| Compound | Case | Functional | Remark | Result |
|---|---|---|---|---|
| vacant O site near the interface of orthorhombic-phase Hf0.5Zr0.5O2(100) on amorphous SiO2 | in orthorhombic Hf0.5Zr0.5O2, 3.0 Å from interface 2, at a mixed 2Hf/1Zr coordinated site | HISS | one site in one model; the same calculation in HSE06 missed its lab check | ε(+2/+1) above the valence band of orthorhombic-phase Hf0.5Zr0.5O2 4.85 eV |
| hydrogen interstitial near the interface between orthorhombic Hf0.5Zr0.5O2(100) and amorphous Al2O3 | distance to interface 2 = 2.5 Å, in a-Al2O3, CN(O) = 1 at q = +1, CN(Al) = 2 at q = -1 | HSE06 | one site in one model; this method missed its lab check | ε(+1/-1) above the valence band of orthorhombic-phase Hf0.5Zr0.5O2 3.94 eV; transition level below conduction band of orthorhombic Hf0.5Zr0.5O2 (+1/-1) 1.62 eV; (+1/-1) charge transition level above the VBM of amorphous Al2O3 3.56 eV; EC − Et (+1/-1, a-Al2O3) 1.88 eV |